Compound & Space group & Case & Theory & Remark & Equilibrium activation energy of diffusion by P vacancies, from its most stable site (Mo-rich) [eV] & Equilibrium activation energy of diffusion by P vacancies, from its most stable site (P-rich) [eV] \\
\hline
molybdenum phosphide & #187 & Cu dissolved, chemical potentials bounded by the elemental phases or spontaneous vacancy formation, competing compounds not considered & DFT-r2SCAN & this method missed its lab check & 3.73 & 6.82 \\